Sc3AlO [P63/mmc] by r2SCAN -> V/N 17.1 Å³ per atom
ordered Mg₀.₂₅Zn₀.₇₅O [#160] by PBEsol -> lowest zone-centre optic mode frequency (negative when imaginary) 65.54 cm^-1, orientation-averaged phonon thermal conductivity at 300 K 30.89 W m⁻¹ K⁻¹, lattice contribution to the thermal conductivity normal to the c axis at 300 K 35.17 W m⁻¹ K⁻¹, average κL at 300 K (isotopically pure) 33.57 W m⁻¹ K⁻¹
MoGe [#198] by LDA -> V/N 14.8 Å³ per atom
Zn2Al2Se5 [P-3m1] by r2SCAN+D3(BJ) -> electron effective mass 0.30 m0
ordered Mg₀.₂Zn₀.₈Se [#119] by r2SCAN+D4 (remark: without LO-TO splitting) -> top zone-centre optical mode 343 cm^-1
ordered Ge₀.₆₂₅Si₀.₃₇₅ [#6], +1.2% biaxial strain parallel to (001) by GFN1-xTB (tight binding) -> V/N 23.8 Å³ per atom
Cs2KRuH6 [Fm-3m] by r2SCAN (remark: doubtful: the run may have ended in a false, metastable or unconverged electronic or spin state) -> E_form -0.20 eV atom⁻¹
ordered MgS₀.₂Te₀.₈ [#82] by r2SCAN -> V/N 31.2 Å³ per atom
NbMoSi4C6 [Pmm2] by PBEsol -> E_form 0.04 eV atom⁻¹
Ti₂HfC₃ [#156] by MACE-MPA-0 (machine-learned potential) -> lowest zone-centre optic mode frequency (negative when imaginary) 83.26 cm^-1
Ag₃PdN [#221] by r2SCAN (remark: doubtful) -> λep 0.058, mean free path of electrons at 300 K 35.45 nm
lanthanum copper oxysulfide [#129] by PBEsol -> lowest zone-centre optic mode frequency (negative when imaginary) 69.62 cm^-1, orientation-averaged phonon thermal conductivity at 300 K 3.825 W m⁻¹ K⁻¹, lattice contribution to the thermal conductivity normal to the c axis at 300 K 4.891 W m⁻¹ K⁻¹, phonon thermal conductivity along the c-axis at 300 K 1.692 W m⁻¹ K⁻¹, average κL at 300 K (isotopically pure) 3.836 W m⁻¹ K⁻¹
TaZrBa₂O₆ [#225] by PBEsol -> bulk modulus 177 GPa
germanium oxide [#62] by MS-B86bl -> E_form -1.49 eV atom⁻¹ [experimental value: GeO2 (phase not stated): formation enthalpy -580 kJ/mol (298 K)]
LiGeP [P3m1] by GW (G₀W₀@HSE06) -> calculated band gap 1.11 eV
ZnMnP₂O₇ [#5] by SevenNet-l3i5 (machine-learned potential) -> bulk modulus 114 GPa